DFT results

[hybrid DFT (HSE06)] Pd3Cu7 (space group C2/m), (100) surface, 6.4 Å film (remark: doubtful): work function = 4.28 eV
[hybrid DFT (HSE06)] (101̄0) Rh₂Co surface (space group P3̄m1), film thickness 6.8 Å (remark: doubtful): work function = 4.52 eV
[HSE12s] (100) BaMgAg surface (space group P4/nmm), film thickness 4.7 Å: work function = 2.26 eV
[DFT (r2SCAN)] (110) Ti₅Ru₃ surface (space group P4/mmm), film thickness 10.8 Å: work function = 4.38 eV
[r2SCAN+rVV10] (100) WVO₄ surface (space group Pmn2₁), film thickness 4.2 Å: work function = 5.13 eV
[DFT-PBEsol] (101) L10 VPt surface, film thickness 15.4 Å: work function = 5.10 eV
[hybrid DFT (HSE06)] (112̄0) Ba₂SrAg surface (space group R3m), film thickness 9.0 Å: work function = 2.42 eV
[DFT-PBEsol] (010) Sc₃RhGaAl₂Sn₂ surface (space group Amm2), film thickness 17.9 Å: work function = 3.85 eV
[DFT-PBEsol] Zr₂TiS₃Se₃, Ta(Zr) (next to 3 S and 3 Se) in a sheet, 1/6 substitution: work function = 5.40 eV
[DFT (r2SCAN)] (001) Pd₄Ag surface (space group Immm), film thickness 13.8 Å: work function = 4.95 eV
[r2SCAN+rVV10] (100) TiVC surface (space group I4̄m2), film thickness 6.2 Å: work function = 3.85 eV
[DFT-PBEsol] (100) MgSc₂Pt₂ surface (space group P4/mbm), film thickness 11.2 Å: work function = 3.56 eV